Simulation summary

Task: estimate the mBEEF result for substitutional indium on the tin site (InSn) in SnSiTe3 (P-1, no. 2) (substituted fraction x = 1/6) (remark: doubtful: it includes the strain energy of another functional's geometry).
Answer: ΔE_sub 0.11 eV

Q: What does PBEsol give for neutral vanadium on the tantalum site (site 2 of 3) in TaVC2 (P4mm, no. 99) (48-site supercell)?
A: The electronic DOS in a window of about ±0.4 eV centered on the Fermi energy is 0.458 states/eV per atom.

Task: estimate the LDA result for the GaBNP(11-20) surface (P3m1, no. 156) (film thickness 9.5 Å).
Answer: calculated minimum direct energy gap 1.167 eV

Q: What does r2SCAN+SOC give for substitutional arsenic on the silicon site (AsSi) (next to 4 Mo, 1 Si and 4 Ti) in Mo3Ti2Si4 (P21/c, no. 14) (substituted fraction x = 1/16) (remark: doubtful: it includes the strain energy of another functional's geometry)?
A: The ΔE_sub is 0.55 eV.

Experiment gives V2CGe (MAX phase, P63/mmc) a band gap of 0 eV (a metal, no gap).
Task: estimate the r²SCAN result for V2CGe (R3m, no. 160).
Answer: calculated band gap 0.00 eV

Q: What does r²SCAN give for a neutral Sb vacancy (site 2 of 2) in Au4In3Sn3Sb2 (Cm) (36-atom cell)?
A: The electronic DOS in a window of about ±0.4 eV centered on the Fermi energy is 0.382 states/eV per atom.

Q: What does CHGNet 0.3.0 (machine-learned potential) give for VGeO4 (I41md, no. 109) (remark: without LO-TO splitting)?
A: The highest phonon wavenumber at q = 0 (without LO–TO splitting) is 704 cm⁻¹.

Task: estimate the r²SCAN result for Pb2Sn2S3Te (P-1).
Answer: calculated highest occupied to lowest unoccupied eigenvalue gap 0.180 eV